Computed values

MoTlCs₂Cl₆ (Fm3̄m, no. 225) by r²SCAN+U+rVV10 -> net magnetization 0.00 μB/atom
ReSc₂B₆ (Pbam, no. 55) by DFT (r2SCAN) -> elastic stiffness C44 199 GPa, elastic stiffness C55 213 GPa, elastic stiffness C66 227 GPa